Computed values

low-density amorphous structure of InGaZnO₄ at 5.53 grams per cubic centimetre, O atom (neighbours Ga at 1.84 Å (which has 4 O), Zn at 1.96 Å (4 O), In at 2.16 Å (5 O), Zn at 2.18 Å (5 O)), defect-free quenched configuration #6; LAK ΔSCF on r2SCAN geometries (remark: not checked against measurements; a learned potential made the glass); O 1s core-level binding energy shift relative to the O average in the defect-free film 0.22 eV